First-principles data

[DD-r2SCAN] baddeleyite-type hafnium dioxide, Cd dopant on a Hf site (CdHf), lowest-energy configuration for each charge state (remark: not checked against measurements): relaxation volume (charge -2, Fermi level at the valence band top) = 9.2 Å³, relaxation volume (charge -2, Fermi level at the conduction band bottom) = 6.7 Å³, slope of the formation energy with tensile biaxial strain in the (001) plane (charge -2, Fermi level at the valence band top) = -194 meV/%, slope of the formation energy with tensile strain under uniaxial stress along [100] (charge -2, Fermi level at the valence band top) = -127 meV/%
[r2SCAN] diamond cubic Si (space group Fd-3m), interstitial Ta, in its lowest form at each charge: relaxation volume (charge -1, Fermi level at the valence band top) = 3.6 Å³, relaxation volume (charge -1, Fermi level at the conduction band bottom) = 6.5 Å³, slope of the formation energy with tensile biaxial strain in the (001) plane (charge -1, Fermi level at the valence band top) = -28 meV/%, slope of the formation energy with tensile strain under uniaxial stress along [110] (charge -1, Fermi level at the valence band top) = -13 meV/%
[r2SCAN] 4H-silicon carbide (space group P6₃mc, hexagonal), W dopant on a Si site (WSi), lowest-energy configuration for each charge state (remark: not checked against measurements): relaxation volume (charge +2, Fermi level at the valence band top) = 5.7 Å³, relaxation volume (charge +2, Fermi level at the conduction band bottom) = 6.5 Å³, slope of the formation energy with tensile biaxial strain in the (001) plane (charge +2, Fermi level at the valence band top) = -258 meV/%, slope of the formation energy with tensile strain under uniaxial stress along [100] (charge +2, Fermi level at the valence band top) = -103 meV/%
[r2SCAN] monoclinic IGZO (space group P2/m, monoclinic), Re dopant on a Ga site (ReGa), ordered cation distribution, stable (not metastable) configuration for each charge state (remark: not checked against measurements): relaxation volume (charge +4, Fermi level at the valence band top) = 23.4 Å³, relaxation volume (charge +4, Fermi level at the conduction band bottom) = 36.0 Å³, slope of the formation energy with tensile biaxial strain in the (001) plane (charge +4, Fermi level at the valence band top) = 71 meV/%, slope of the formation energy with tensile strain under uniaxial stress along [100] (charge +4, Fermi level at the valence band top) = -19 meV/%
[HSE06] aluminum nitride, Zr–H complex (Zr_Al–Hᵢ), lowest-energy configuration for each charge state (remark: not checked against measurements): relaxation volume (charge -1, Fermi level at the valence band top) = 13.1 Å³, relaxation volume (charge -1, Fermi level at the conduction band bottom) = 6.1 Å³, slope of the formation energy with tensile biaxial strain in the (001) plane (charge -1, Fermi level at the valence band top) = -423 meV/%, slope of the formation energy with tensile strain under uniaxial stress along [100] (charge -1, Fermi level at the valence band top, minimum over orientations) = -156 meV/%, slope of the formation energy with tensile strain under uniaxial stress along [100] (charge -1, Fermi level at the valence band top, maximum over orientations) = -137 meV/%
[DD-r2SCAN] α-Al2O3 (space group R-3c), W on Al's site, in its lowest form at each charge (remark: not checked against measurements): relaxation volume (charge 0) = 9.8 Å³